First-principles data

1. cesium hexafluoromanganate(IV) (Cs₂MnF₆) (space group Fm3̄m, No. 225): r2SCAN+U valence band edge splitting ΔE_v between spin channels 0.42 eV, energy separation between the spin-up and spin-down conduction band minima 0.68 eV